BaLaMg₁₀ (space group Pmmm, #47) / DFT (r2SCAN) / bulk modulus K: 33 GPa
MgVO₃ (space group Cmcm, #63) / r2SCAN+U shifted to the HSE06 gap / refractive index n along [100] at λ = 589 nm: 1.71 / refractive index nb at 589 nm: 1.91 / refractive index along the c axis at 589 nm: 1.79
CoPt₄ (space group I4/m, #87) / DFT (r2SCAN) / net magnetic moment μ: 0.74 μB/atom
Cs2NaMnF6 (space group C2/m) / r2SCAN+U shifted to the HSE06 gap / RI at 589 nm (vibration direction 4° from a): 1.50 / index of refraction at 589 nm almost perpendicular to the ab-plane: 1.52 / refractive index nb at 589 nm: 1.54
tristrontium tungstate (space group R3̄, #148) / DFT (r2SCAN) / electron effective mass in the ab plane: 1.6 mₑ / electron mass parallel to the c-axis: 1.8 mₑ
C₁₄H₁₅FO₃S (space group P1̄, #2) / r2SCAN+rVV10 / EFG Vzz (S): -26.2 ×10²¹ V/m² / ηQ(S): 0.65 / modulus of the sulfur nuclear quadrupole coupling e²Qq/h: 44.0 MHz / position of the highest-frequency peak in the sulfur NQR spectrum: 23.5 MHz / EFG Vzz (F): 27.4 ×10²¹ V/m² / ηQ(F): 0.17
C₂₆H₂₀B₂Cl₂N₄O₄ (space group P1̄, #2) / r2SCAN+rVV10 / VB1–VB2 splitting: 0.10 eV
RuRh2Ga3 (space group P4/mmm) / DFT (r2SCAN) / ΔEf: -0.63 eV atom⁻¹
K2NpSnS4 (space group P2/m) / r2SCAN+rVV10 / conduction-band effective mass: 7.30 mₑ
TiNiCuZn (space group F4̄3m, #216) / DFT (r2SCAN) / average volume per atom: 12.7 A^3/atom
AuV₂Te₆ (space group C2/m, #12) / r2SCAN+rVV10 / modulus of elasticity in shear: 22.7 GPa / elastic modulus: 57.3 GPa / Poisson ratio (ν): 0.26 / density ρ: 7.42 g/cm³ / inverse volume compressibility: 39.9 GPa / universal elastic anisotropy (AU): 0.79
ScFe₄Sn₆ (space group I4̄2m, #121) / DFT (r2SCAN) / total DOS at the Fermi energy calculated with SOC: 0.43 per eV per atom